Calculated properties

Q: What does r²SCAN give for interstitial N in a stack of monoclinic HfO2(001) between TiN(111) electrodes (1.4 Å from the electrode's outer plane at interface 1, 6.3×10¹³ per cm²) (remark: one site in one model; only its sign was checked against measurements)?
A: The shift of the electron barrier (positive if the effective work function rises) is -0.03 eV.